Computed values

[HSE06-D3(BJ)//r2SCAN+rVV10] (100)-oriented Si0.5Ge0.5 with a 2×1 surface whose dimer atoms each carry one H, etch step (*Ge)2(*SiH)Ge• + CH3Cl(g) → (*Ge)2(*SiH)GeCl + CH3(g) (the dangling bond taking Cl from CH3Cl), A_cell = 1.22 nm² (remark: its k-points omit Γ, so the gap may be too wide; one random arrangement of the alloy): E_LUMO − E_vac of the slab (after the step, any gaseous product desorbed) = -3.54 eV
[HSE06-D3(BJ)//r2SCAN+rVV10] β-Si3N4(0001) (NH2: 6.0/nm², NH: 6.0/nm²), reaction Si-N-H* + WF6 → Si-N-WF5* + HF (next cycle's ligand exchange; following N-H* + SiCl4 → N-SiCl3* + HCl and then N-SiCl3* + NH3 → N-SiCl2(NH2)* + HCl and then N-SiCl2(NH2)* + NH3 → N-SiCl(NH2)2* + HCl and then N-SiCl(NH2)2* + NH3 → N-Si(NH2)3* + HCl; the grafted Si is bonded to one NH of the surface), A_cell = 1.50 nm²: vacuum-referenced LUMO level of the slab after the step and desorption of any gaseous product = -3.40 eV
[HSE06-D3(BJ)//r2SCAN+rVV10] (110) surface of silicon with every outermost atom terminated by a single hydrogen atom, etch step (*Si)(*SiH)2Si• + SF6(g) → (*Si)(*SiH)2SiF + SF5(g) (the dangling bond taking F from SF6), A_cell = 1.25 nm² (remark: its k-points omit Γ, so the gap may be too wide): E_LUMO − E_vac of the slab (after the step, any gaseous product desorbed) = -3.18 eV
[HSE06-D3(BJ)//r2SCAN+rVV10] α-cristobalite SiO2(101) surface with 4.9 single silanol groups/nm², reaction Si-O-H* + AlMe3 → Si-O-AlMe2* + CH4 (next cycle's ligand exchange; following O-H* + SiCl4 → O-SiCl3* + HCl and then O-SiCl3* + H2O → O-SiCl2(OH)* + HCl and then O-SiCl2(OH)* + H2O → O-SiCl(OH)2* + HCl and then O-SiCl(OH)2* + H2O → O-Si(OH)3* + HCl; the grafted Si is bonded to one O of the surface), A_cell = 1.63 nm²: vacuum-referenced LUMO level of the slab after the step and desorption of any gaseous product = -1.54 eV
[r2SCAN+rVV10] Ge(100)-(2×1), with one SH and one H on each dimer, and every SH on the same side of the row, etch step (*Ge)2(*GeH)Ge(SH) + HF(g) → (*Ge)2(*GeH)GeF + H2S(g) (HF replacing SH), at the Ge that starts bonded to S at 2.27, Ge at 2.45, Ge at 2.46 and Ge at 2.51 Å, whose 2.27 Å bond breaks, 1.28 nm² cell (remark: its k-points omit Γ, so the gap may be too wide): E_LUMO − E_vac of the slab (after the step, any gaseous product desorbed) = -4.07 eV
[HSE06-D3(BJ)//r2SCAN+rVV10] H-terminated 4H-SiC(0001) (one H per surface Si atom), etch step (*C)3Si• + CH3F(g) → (*C)3SiF + CH3(g) (the dangling bond taking F from CH3F), A_cell = 0.98 nm² (remark: on the hexagonally stacked one of this polytype's two terraces): E_LUMO − E_vac of the slab (after the step, any gaseous product desorbed) = -3.29 eV